PBEsol on HSE06 geometries run on aluminum nitride (AlN), interstitial carbon (C_i), charge +1, spin 1/2, about Cs symmetry, nucleus: Al with 4 N at 1.84 to 1.91 Å, 1.91 Å from the atom with the most spin (remark: the isotropic part lacks core polarization) finished: isotropic ²⁷Al hyperfine coupling a = -6.43 MHz, axial ²⁷Al hyperfine coupling b (A∥ = a + 2b) = 0.72 MHz
r2SCAN on HSE06 geometries run on α-Al2O3 (space group R-3c), hafnium replacing aluminum (HfAl), charge 0, spin 1/2, about C3 symmetry, nucleus: Al with 6 O at 1.85 to 1.99 Å, 5.02 Å from the atom with the most spin, mean of 3 alike (remark: the isotropic part lacks core polarization) finished: isotropic ²⁷Al hyperfine coupling a = 5.56 MHz, axial ²⁷Al hyperfine coupling b (A∥ = a + 2b) = 0.35 MHz